Computed values

Hf(NH)I on the mixed hafnium/nitrogen-terminated HfN (100) surface
functional: rev-vdW-DF2
remark: the program warned about an electronic state
minimum bond length from adsorbed-species hafnium to surface nitrogen: 2.07 Å
nearest-neighbour distance from adsorbate Hf to surface Hf: 3.05 Å
minimum bond length from adsorbed-species iodine to surface hafnium: 3.09 Å
minimum bond length from adsorbed-species nitrogen to surface hafnium: 2.13 Å
intramolecular Hf–I bond length of the adsorbed species: 2.88 Å
intramolecular Hf–N bond length of the adsorbed species: 1.98 Å